Simulation summary

| formula | symmetry | case | functional | remark | result |
|---|---|---|---|---|---|
| hexagonal La2O3 | - | +1.2% shear, axes [0001] and [1-100] | PET-OMAD-S (machine-learned potential) | doubtful: it relaxed to a cell whose proportions differ from the given one's by over 8% | E_strained − E_unstrained 0.595 meV atom⁻¹; shear stress τ 0.923 GPa |
| Y3RhAgPdGa3 | P-6 | +1.5% uniaxial strain along [11-20] | CHGNet 0.3.0 (machine-learned potential) | - | E_strained − E_unstrained 0.267 meV atom⁻¹; uniaxial stress (tension positive) 0.275 GPa |
| α-quartz GeO2 | P3121 | +1.5% uniaxial strain along [1-100], other dimensions held | rigid-ion Morse (force field) | - | E_strained − E_unstrained 0.619 meV atom⁻¹; uniaxial stress (tension positive) 0.819 GPa |
| monoclinic GaSbO4 | C2/m, no. 12 | +0.75% shear, axes [010] and [001] | r²SCAN | - | E_strained − E_unstrained 0.110 meV atom⁻¹; shear stress τ 0.386 GPa |
| rocksaline WMgN2 | - | (0001) biaxial strain, ε_∥ = +2%, ε_⊥ = 0 | MACE-MPA-0 (machine-learned potential) | - | E_strained − E_unstrained 10.59 meV atom⁻¹; average in-plane normal stress (+ tensile, − compressive) 8.038 GPa |
| Be3Hg3SeTe5 | P3m1 | +1% uniaxial strain along [0001] | PET-OMAD-S (machine-learned potential) | - | E_strained − E_unstrained 0.812 meV atom⁻¹; uniaxial stress (tension positive) 0.922 GPa |
| cubic K2TeBr6 | - | -1% [001] uniaxial strain | r²SCAN | - | E_strained − E_unstrained 0.148 meV atom⁻¹; uniaxial stress (tension positive) -0.136 GPa |
| orthorhombic ZnCd2SSe2 | Cmc2_1, no. 36 | +2.4% [100] uniaxial strain | Stillinger-Weber (force field) | - | E_strained − E_unstrained 3.577 meV atom⁻¹; uniaxial stress (tension positive) 1.921 GPa |
| tetragonal AlRh2W | P4/mmm, no. 123 | (100) biaxial strain, ε = -2% | SCAN | doubtful: the differences between the cells may be largely numerical noise or rounding | E_strained − E_unstrained 23.23 meV atom⁻¹ |
| monoclinic SnCuYS3 | P2_1/m, no. 11 | (001) biaxial strain, ε = -1.5% | GGA-PBEsol | - | E_strained − E_unstrained 2.501 meV atom⁻¹; average in-plane normal stress (+ tensile, − compressive) -1.319 GPa |
| monoclinic Ni7PdSi8 | Cm, no. 8 | (010) biaxial strain, ε = +2% | GFN1-xTB (tight binding) | doubtful: it relaxed to a cell whose proportions differ from the given one's by over 8% | E_strained − E_unstrained 3.759 meV atom⁻¹; average in-plane normal stress (+ tensile, − compressive) 2.021 GPa |
| monoclinic Y2Si2O7 | P2_1/m, no. 11 | (001) biaxial strain, ε_∥ = +2%, ε_⊥ = 0 | GGA-PBEsol | - | E_strained − E_unstrained 7.975 meV atom⁻¹; average in-plane normal stress (+ tensile, − compressive) 5.114 GPa |
| B11 TiAu | P4/nmm | -1% biaxial strain in the (001) plane | PET-OMat-S (machine-learned potential) | - | E_strained − E_unstrained 1.882 meV atom⁻¹; average in-plane normal stress (+ tensile, − compressive) -1.756 GPa |
| rock-salt ZnO | Fm-3m, no. 225 | +1.5% [001] uniaxial strain, lateral dimensions fixed | r²SCAN | - | E_strained − E_unstrained 1.677 meV atom⁻¹; uniaxial stress (tension positive) 3.590 GPa |
| Cu2HfSSe2 | C2/m | -1.2% uniaxial strain along [010] | BEEF-vdW | - | E_strained − E_unstrained 0.873 meV atom⁻¹; uniaxial stress (tension positive) -1.058 GPa |
| TiWPt2Al4 | Pmm2 | -3% biaxial strain in the (001) plane | PET-MAD-S 1.6 (machine-learned potential) | - | E_strained − E_unstrained 25.60 meV atom⁻¹; average in-plane normal stress (+ tensile, − compressive) -9.517 GPa |
| orthorhombic Al5CuFeLa | Imm2, no. 44 | +2.25% shear, axes [001] and [010] | MACE-MPA-0 (machine-learned potential) | - | E_strained − E_unstrained 1.290 meV atom⁻¹; shear stress τ 1.050 GPa |
| Au3Cu2 | P-3m1 | +1.2% uniaxial strain along [11-20] | MACE-MPA-0 (machine-learned potential) | - | E_strained − E_unstrained -0.277 meV atom⁻¹; uniaxial stress (tension positive) -0.318 GPa |
| Y4SeTe5 | C2/m | -1.2% biaxial strain in the (010) plane | MACE-MPA-0 (machine-learned potential) | - | E_strained − E_unstrained 2.070 meV atom⁻¹; average in-plane normal stress (+ tensile, − compressive) -0.819 GPa |
| Sn2GeSe6 | - | atomically thin sheet, biaxially strained in plane by +1% | r²SCAN | - | E_strained − E_unstrained 2.149 meV atom⁻¹; average in-plane stress σ_2D (+ tensile, − compressive) 0.866 N/m |
| trigonal CaB2F8 | P-3m1, no. 164 | (0001) biaxial strain, ε = -0.8% | rev-vdW-DF2 | - | E_strained − E_unstrained 0.297 meV atom⁻¹; average in-plane normal stress (+ tensile, − compressive) -0.590 GPa |
| rhombohedral ordered In0.5Ga0.5S0.5Se0.5 | R3m, no. 160 | (0001) biaxial strain, ε_∥ = +1.6%, ε_⊥ = 0 | r2SCAN+D3(BJ) | - | E_strained − E_unstrained 4.542 meV atom⁻¹; average in-plane normal stress (+ tensile, − compressive) 1.732 GPa |
| monoclinic In3YLa2S6 | C2/m, no. 12 | (010) biaxial strain, ε = +1.5% | PET-OMat-S (machine-learned potential) | - | E_strained − E_unstrained 3.087 meV atom⁻¹; average in-plane normal stress (+ tensile, − compressive) 1.144 GPa |
| Hg2CuTi-type CoMn2Ge | - | +2.4% [110] uniaxial strain | MACE-MPA-0 (machine-learned potential) | - | E_strained − E_unstrained 4.553 meV atom⁻¹; uniaxial stress (tension positive) 5.114 GPa |
| tetragonal Al3Ni4MgCa2 | P-4m2, no. 115 | +1.6% [001] uniaxial strain, lateral dimensions fixed | PET-OMAD-S (machine-learned potential) | - | E_strained − E_unstrained 1.400 meV atom⁻¹; uniaxial stress (tension positive) 1.649 GPa |
| rhombohedral ordered Cd0.2Zn0.8S0.4Se0.6 | R3m, no. 160 | (0001) biaxial strain, ε = +1.2% | PET-OMat-S (machine-learned potential) | - | E_strained − E_unstrained 2.336 meV atom⁻¹; average in-plane normal stress (+ tensile, − compressive) 1.311 GPa |
| monoclinic AlLiSiGeO6 | P2, no. 3 | (010) biaxial strain, ε = +0.5% | PET-OMat-S (machine-learned potential) | - | E_strained − E_unstrained 0.234 meV atom⁻¹; average in-plane normal stress (+ tensile, − compressive) 0.541 GPa |
| monoclinic Mn2VZrHf2Si4 | Cm, no. 8 | +0.8% [010] uniaxial strain | r²SCAN | - | E_strained − E_unstrained 0.578 meV atom⁻¹; uniaxial stress (tension positive) 1.419 GPa |
| tetragonal AgFe8 | I4/mmm, no. 139 | (001) biaxial strain, ε = -1.2% | PET-OMat-S (machine-learned potential) | - | E_strained − E_unstrained 1.555 meV atom⁻¹; average in-plane normal stress (+ tensile, − compressive) -1.667 GPa |
| tetragonal Pt6IrFe | I4/mmm, no. 139 | (001) biaxial strain, ε_∥ = +2%, ε_⊥ = 0 | GGA-PBEsol | - | E_strained − E_unstrained 21.59 meV atom⁻¹; average in-plane normal stress (+ tensile, − compressive) 11.29 GPa |
| tetragonal Co8Fe | I4/mmm, no. 139 | -1% [110] uniaxial strain | EAM (force field) | - | E_strained − E_unstrained 0.074 meV atom⁻¹; uniaxial stress (tension positive) -0.544 GPa |
| monoclinic ordered In0.5Ga0.5B2As3 | Cm, no. 8 | -2% [001] uniaxial strain | PET-OMat-S (machine-learned potential) | - | E_strained − E_unstrained 3.805 meV atom⁻¹; uniaxial stress (tension positive) -3.486 GPa |